DFT results

[mBJ] KAlTe2 (space group P4_2/m, #84), (001) plane strained biaxially by +1.5%: average electron effective mass = 1.20 m_e
[LDA] rocksaline MgMoN2: average electron effective mass = 0.59 m_e
[LDA] thortveitite-type Mg2As2O7, uniaxial strain ε = +2% along [010]: average electron effective mass = 0.40 m_e
[rVV10] C4H12CuN2O4 (space group P2_1/c, #14) (remark: doubtful: two programs disagree under rVV10): average electron effective mass = 4.76 m_e